Formula  Case  Theory  Remark  Result
amorphous indium gallium zinc oxide with an atomic ratio of In:Ga:Zn = 2:3:1  O atom (bonded to 1 In and 2 Ga; to 2 In and 2 Ga without the defect; 2.56 Å from the defect) at interstitial H (charge -1; as a hydroxyl; nearest metals Zn at 2.4 Å, In at 2.5 Å, In at 2.5 Å, Ga at 2.7 Å and Ga at 2.7 Å)  HSE06 on r²SCAN geometries  such values missed their lab check; a learned potential made the glass; metals trap two of the electrons, and in HSE06 such forms are almost never as stable as charge +1  quadrupole coupling C_Q of ¹⁷O 3.61 MHz
indium zinc oxide (amorphous, 2 In per 1 Zn)  O atom (bonded to 2 In and 2 Zn; 3.02 Å from the defect) at interstitial H (charge +1; as a hydroxyl; nearest metals Zn at 2.4 Å, Zn at 2.5 Å, In at 2.6 Å, Zn at 2.6 Å and Zn at 3.0 Å)  r²SCAN  such values missed their lab check; a learned potential made the glass  quadrupole coupling C_Q of ¹⁷O -2.02 MHz; field-gradient asymmetry η 0.49
amorphous InGaZnO4  O atom (bonded to 1 Ga and 2 Zn; 2.99 Å from the defect) at an O vacancy with one H 2.1 Å away (charge -1; as H on metal; the missing O was bonded to 1 Ga and 2 Zn; the metals nearest to the vacant site are Zn at 1.4 Å, Ga at 1.6 Å, Zn at 2.8 Å, Zn at 3.4 Å and Zn at 3.6 Å)  r²SCAN  such values missed their lab check; a learned potential made the glass; metals trap two of the electrons, and in HSE06 such forms are almost never as stable as charge +1  quadrupole coupling C_Q of ¹⁷O 4.20 MHz; field-gradient asymmetry η 0.59
gallium zinc oxide (amorphous, 1 Ga per 2 Zn)  O atom (bonded to 1 Ga and 2 Zn; 2.93 Å from the defect) at an O vacancy with one H 3.9 Å away (charge -1; as H on metal; the missing O was bonded to 4 Zn; the metals nearest to the vacant site are Zn at 1.6 Å, Zn at 1.8 Å, Zn at 1.9 Å, Zn at 2.1 Å and Zn at 2.9 Å)  r²SCAN  such values missed their lab check; a learned potential made the glass; it may ionize in a larger cell; metals trap two of the electrons, and in HSE06 such forms are almost never as stable as charge +1  quadrupole coupling C_Q of ¹⁷O 5.42 MHz; field-gradient asymmetry η 0.73
amorphous indium gallium zinc oxide with an atomic ratio of In:Ga:Zn = 2:1:3  O atom (bonded to 2 In and 2 Ga at 2.03 to 2.25 Å), quenched, defect-free, sample ID 4  r²SCAN with semicore states  such values missed their lab check; a learned potential made the glass  quadrupole coupling C_Q of ¹⁷O 3.34 MHz
amorphous In-Ga oxide (In:Ga = 1:2)  O atom (neighbours Ga at 1.86 Å (which has 4 O), In at 2.09 Å (5 O), In at 2.18 Å (4 O); 2.62 Å from the defect) at an O vacancy holding one H (charge -1; as H on metal; the missing O was bonded to 2 In and 1 Ga; nearest metals In at 1.6 Å, Ga at 1.8 Å, In at 2.5 Å, Ga at 3.1 Å and Ga at 3.3 Å)  HSE06 on r²SCAN geometries  such values missed their lab check; a learned potential made the glass; metals trap two of the electrons, and in HSE06 such forms are almost never as stable as charge +1  quadrupole coupling C_Q of ¹⁷O 4.50 MHz; field-gradient asymmetry η 0.63
amorphous In-Ga-Zn oxide (In:Ga:Zn = 3:2:1)  O atom (bonded to 3 In and 1 Ga; 3.61 Å from the defect) at interstitial H (charge +1; as a hydroxyl; nearest metals Ga at 2.4 Å, In at 2.6 Å, Ga at 2.7 Å, Ga at 3.1 Å and Ga at 3.2 Å)  HSE06 on r²SCAN geometries  such values missed their lab check; a learned potential made the glass; includes a lasting rearrangement of the glass  quadrupole coupling C_Q of ¹⁷O -2.40 MHz
indium zinc oxide (amorphous, 5 In per 1 Zn)  O atom (bonded to 1 In and 3 Zn at 1.97 to 2.09 Å), quenched, defect-free, sample ID 3  LAK on r²SCAN geometries  such values missed their lab check; a learned potential made the glass; the sign means little, as η is near 1  quadrupole coupling C_Q of ¹⁷O 2.63 MHz
indium zinc oxide (amorphous, 1 In per 5 Zn)  O atom (bonded to 1 In and 2 Zn at 1.91 to 2.02 Å), quenched, defect-free, sample ID 6  LAK on r²SCAN geometries  such values missed their lab check; a learned potential made the glass  quadrupole coupling C_Q of ¹⁷O 4.13 MHz
amorphous indium gallium zinc oxide with an atomic ratio of In:Ga:Zn = 4:1:1  O atom (bonded to 4 In; 3.17 Å from the defect) at an O vacancy (charge 0; the missing O was bonded to 4 In; nearest metals In at 2.0 Å, In at 2.1 Å, In at 2.5 Å, In at 2.7 Å and Ga at 3.4 Å)  LAK on r²SCAN geometries  such values missed their lab check; a learned potential made the glass  quadrupole coupling C_Q of ¹⁷O 2.66 MHz
amorphous indium gallium zinc oxide with an atomic ratio of In:Ga:Zn = 1:3:6  O atom (bonded to 1 In, 2 Ga and 1 Zn; 2.86 Å from the defect) at interstitial H (charge -1; as a hydroxyl; nearest metals Ga at 2.5 Å, Zn at 2.7 Å, Ga at 2.8 Å, Zn at 2.9 Å and In at 2.9 Å)  LAK on r²SCAN geometries  such values missed their lab check; a learned potential made the glass; metals trap two of the electrons, and in HSE06 such forms are almost never as stable as charge +1; includes a lasting rearrangement of the glass  quadrupole coupling C_Q of ¹⁷O -1.36 MHz
amorphous In-Ga-Zn oxide (In:Ga:Zn = 3:1:2)  O atom (bonded to 1 In, 1 Ga and 2 Zn; 2.91 Å from the defect) at interstitial H (charge -1; as a hydroxyl; nearest metals Ga at 2.4 Å, Ga at 2.5 Å, In at 2.6 Å, In at 2.7 Å and Zn at 3.2 Å)  LAK on r²SCAN geometries  such values missed their lab check; a learned potential made the glass; it may ionize in a larger cell; metals trap two of the electrons, and in HSE06 such forms are almost never as stable as charge +1; the sign means little, as η is near 1  quadrupole coupling C_Q of ¹⁷O -3.19 MHz
amorphous indium gallium zinc oxide with an atomic ratio of In:Ga:Zn = 1:2:1  O atom (bonded to 3 In; 3.09 Å from the defect) at an O vacancy holding one H (charge +1; as H on metal; the missing O was bonded to 2 In, 1 Ga and 1 Zn; nearest metals Zn at 2.0 Å, In at 2.2 Å, In at 2.3 Å, Ga at 2.5 Å and In at 3.3 Å)  r²SCAN  such values missed their lab check; a learned potential made the glass  quadrupole coupling C_Q of ¹⁷O 5.14 MHz; field-gradient asymmetry η 0.53
amorphous In-Ga oxide (In:Ga = 1:1)  O atom (bonded to 2 In and 1 Ga; 3.03 Å from the defect) at an O vacancy holding one H (charge +1; as H on metal; the missing O was bonded to 2 In and 2 Ga; nearest metals Ga at 2.1 Å, In at 2.2 Å, Ga at 2.4 Å, In at 2.9 Å and In at 3.4 Å)  r²SCAN  such values missed their lab check; a learned potential made the glass; the structure isn't a minimum in HSE06  quadrupole coupling C_Q of ¹⁷O 6.41 MHz; field-gradient asymmetry η 0.15
amorphous In-Ga-Zn oxide (In:Ga:Zn = 10:1:1)  O atom (bonded to 2 In, 1 Ga and 1 Zn at 1.87 to 2.26 Å), defect-free, quenched sample 7  LAK on r²SCAN geometries  such values missed their lab check; a learned potential made the glass  quadrupole coupling C_Q of ¹⁷O -1.07 MHz
amorphous indium gallium zinc oxide with an atomic ratio of In:Ga:Zn = 1:4:1  O atom (bonded to 3 Ga; 3.02 Å from the defect) at an O vacancy (charge +2; the missing O was bonded to 2 Ga and 1 Zn; nearest metals Zn at 2.0 Å, Ga at 2.3 Å, Ga at 2.6 Å, In at 3.0 Å and Ga at 3.7 Å)  r²SCAN  such values missed their lab check; a learned potential made the glass; includes a lasting rearrangement of the glass  quadrupole coupling C_Q of ¹⁷O 4.08 MHz; field-gradient asymmetry η 0.48
amorphous indium gallium zinc oxide with an atomic ratio of In:Ga:Zn = 2:1:2  O atom (bonded to 1 In, 1 Ga and 2 Zn; 3.32 Å from the defect) at interstitial H (charge +1; as a hydroxyl; nearest metals In at 2.6 Å, Zn at 2.7 Å, In at 2.7 Å, Ga at 2.7 Å and In at 3.0 Å)  r²SCAN  such values missed their lab check; a learned potential made the glass; the sign means little, as η is near 1  quadrupole coupling C_Q of ¹⁷O 3.74 MHz; field-gradient asymmetry η 1
indium gallium oxide (amorphous, 2 In per 1 Ga)  O atom (bonded to 3 In and 1 Ga; to 3 In without the defect; 3.28 Å from the defect) at an O vacancy holding two H (charge +2; as one H on metal and a hydroxyl; the missing O was bonded to 1 In and 2 Ga; nearest metals Ga at 1.8 Å, Ga at 2.0 Å, In at 2.6 Å, In at 3.3 Å and In at 3.3 Å)  HSE06 on r²SCAN geometries  such values missed their lab check; a learned potential made the glass; includes a lasting rearrangement of the glass  quadrupole coupling C_Q of ¹⁷O 3.18 MHz
amorphous indium gallium zinc oxide with an atomic ratio of In:Ga:Zn = 3:1:1  O atom (bonded to 3 In at 2.08 to 2.18 Å), quenched, defect-free, sample ID 7  r²SCAN with semicore states  such values missed their lab check; a learned potential made the glass  quadrupole coupling C_Q of ¹⁷O 4.66 MHz
amorphous indium gallium zinc oxide with an atomic ratio of In:Ga:Zn = 1:1:2  O atom (neighbours Ga at 1.79 Å (which has 4 O), Zn at 1.97 Å (4 O), In at 2.06 Å (5 O); 2.7 Å from the defect) at an O vacancy (charge +2; the missing O was bonded to 2 Ga and 1 Zn; nearest metals Zn at 2.6 Å, Ga at 2.9 Å, Ga at 3.0 Å, Zn at 3.1 Å and Zn at 3.2 Å)  LAK on r²SCAN geometries  such values missed their lab check; a learned potential made the glass; includes a lasting rearrangement of the glass  quadrupole coupling C_Q of ¹⁷O 4.27 MHz; field-gradient asymmetry η 0.23
amorphous Ga-Zn oxide (Ga:Zn = 5:1)  O atom (bonded to 2 Ga; 1.32 Å from the defect) at an O vacancy with two H 2.7 and 4.2 Å away (charge +2; as one H on metal and a hydroxyl; the missing O was bonded to 3 Ga; the metals nearest to the vacant site are Ga at 2.0 Å, Ga at 2.1 Å, Ga at 2.4 Å, Ga at 2.8 Å and Ga at 3.4 Å)  r²SCAN  such values missed their lab check; a learned potential made the glass  quadrupole coupling C_Q of ¹⁷O 4.88 MHz; field-gradient asymmetry η 0.74
indium zinc oxide (amorphous, 1 In per 2 Zn)  O atom (bonded to 2 In and 2 Zn; 3.75 Å from the defect) at interstitial H (charge -1; as a hydroxyl; nearest metals Zn at 2.4 Å, Zn at 2.4 Å, In at 2.6 Å, In at 2.7 Å and Zn at 2.7 Å)  HSE06 on r²SCAN geometries  such values missed their lab check; a learned potential made the glass; it may ionize in a larger cell; metals trap two of the electrons, and in HSE06 such forms are almost never as stable as charge +1; includes a lasting rearrangement of the glass  quadrupole coupling C_Q of ¹⁷O -1.74 MHz
amorphous In-Ga oxide (In:Ga = 3:1)  O atom (bonded to 4 In at 2.14 to 2.15 Å), defect-free, quenched sample 6  r²SCAN with semicore states  such values missed their lab check; a learned potential made the glass  quadrupole coupling C_Q of ¹⁷O -2.01 MHz
amorphous Ga-Zn oxide (Ga:Zn = 1:5)  O atom (bonded to 4 Zn at 1.94 to 2.16 Å), defect-free, quenched sample 3  r²SCAN with semicore states  such values missed their lab check; a learned potential made the glass  quadrupole coupling C_Q of ¹⁷O 2.04 MHz